First-principles data

- MnSb2 (space group I4/mcm): DFT (r2SCAN) volume per atom 22.0 Å³/atom
- SnPdAg (space group Amm2): DFT-PBEsol volume per atom 18.0 Å³/atom